rev-vdW-DF2 with HSE06 band edges predicts that a strontium dopant on an aluminum site in indium aluminum arsenide In3AlAs4 (#215) (an ordered alloy, with the pure elements as reservoirs) (remark: not converged with the cell's size; not checked against measurements) has a defect formation energy at mid-gap of 0.95 eV and a most stable charge state with the Fermi level at midgap of -1 e. r2SCAN on HSE06 geometries predicts that the complex formed by a lithium dopant on a gallium site and a phosphorus dopant on a nitrogen site in hexagonal GaN (charge -1, spin 1/2, about C3v symmetry, nucleus: Ga with 3 N at 1.93 to 1.95 Å and 1 P at 2.24 Å, 2.24 Å from the atom with the most spin, mean of 3 alike) (remark: the isotropic part lacks core polarization; in a test radical the isotropic part was over 25% off the all-electron value) has a ⁶⁹Ga isotropic hyperfine coupling of -25.3 MHz and an axial hyperfine coupling constant b of ⁶⁹Ga (with A∥ = a + 2b) of 4.27 MHz. LDA gives wurtzite ZnO with Cd on 8.33% of the cation sites ((0001) film at 0% biaxial strain, one quasi-random Zn44Cd4O48 cell) (remark: not checked against measurements) a cell parameter a of 3.218 Å and a unit-cell edge c of 5.190 Å. r2SCAN+rVV10 gives a substrate-free alpha-Ga2O3 film (R-3c corundum) with (10-10) orientation and 10 layers of cations (indexed on a 5.0 × 5.0 × 13.4 Å cell, bare) (remark: not checked against measurements) an average cation Bader charge in cation layer 1 from the surface (averaged over both surfaces) of 1.85 e, an average cation Bader charge in cation layer 2 from the surface (averaged over both surfaces) of 1.96 e, an average cation Bader charge in cation layer 3 from the surface (averaged over both surfaces) of 1.97 e, an average cation Bader charge in cation layer 4 from the surface (averaged over both surfaces) of 1.97 e and an average cation Bader charge in cation layer 5 from the surface (averaged over both surfaces) of 1.98 e. r2SCAN gives an O atom (neighbours Ga at 1.85 Å (which has 4 O), Ga at 1.89 Å (4 O), Ga at 1.98 Å (3 O); 3.07 Å from the defect) at an O vacancy (charge 0; the missing O was bonded to 1 Ga and 3 Zn; nearest metals Zn at 1.6 Å, Ga at 1.6 Å, Zn at 1.8 Å, Ga at 3.0 Å and Zn at 3.0 Å) in amorphous gallium-zinc oxide (1:1 Ga:Zn) (remark: not checked against measurements; a learned potential made the glass; with the core hole its sign may differ) an initial-state ΔBE(O 1s) vs. the O mean in the defect-free film of 0.43 eV and a defect-induced initial-state shift in the O 1s binding energy of the same atom of -0.25 eV. rev-vdW-DF2//r2SCAN+rVV10 predicts that SiMe3(OH) adsorbed on bare monoclinic HfO2(-111) (coverage 0.76 per nm², intact) (remark: not checked against measurements; at best metastable, as a reacted form is lower in r2SCAN+rVV10) has an adsorption energy (negative if bound) of -1.42 eV. r2SCAN+rVV10 on r2SCAN geometries gives an added Rh atom in a-Si4O5N2 (charge 0, mean over cells' lowest sites) (remark: not checked against measurements; a learned potential made the glass) an incorporation energy with respect to bulk Rh of 1.85 eV and a solution energy relative to a free Rh atom of -3.93 eV. rev-vdW-DF2 predicts that Al(CH3CH(CH2)CH3)3 adsorbed on Al/Sc-terminated Al3Sc(111) precovered with 2.5 (Cp) per nm² (2.03 nm² cell) has a longest aluminum-carbon bond length in the adsorbate of 2.00 Å and a longest intra-adsorbate C-C bond length of 1.54 Å. HSE06 gives an iridium dopant on a magnesium site in magnesium zinc selenide MgZn3Se4 (#215) (an ordered alloy) a closest iridium–selenium distance, charge state -1 of 2.44 Å and an Ir off-site displacement, q = -1 of 0.33 Å. PBEsol ΔSCF on r2SCAN+rVV10 geometries gives a C atom (bonded to 3 H and N; one of 4 alike) of intact adsorbed Hf(NEtMe)4 on uncovered (110) face of molybdenum (coverage 0.65 per nm²) (remark: not checked against measurements) a core-level C 1s binding-energy shift (relative to C bonded to 3 H and N in gaseous Hf(NEtMe)4, a mean over 4 such atoms, after adding the adsorbate-free surface's work function) of -0.54 eV. r2SCAN predicts that Br trapped at a vacancy of Si in IrSi (Pnma) (Br next to 6 Ir and 4 Si) (remark: rough, from a coarse k-mesh) has a V_rel of 8.6 Å3. RPBE on r2SCAN geometries gives an added Bi atom in a-Cu50Ta50 (relaxed from the largest voids, mean over sites) (remark: the same calculation in r2SCAN missed its lab check; a learned potential made the glass; other atoms move most in some hops; single hops understate the barrier to diffusion) a minimum migration energy for one hop of 0.93 eV.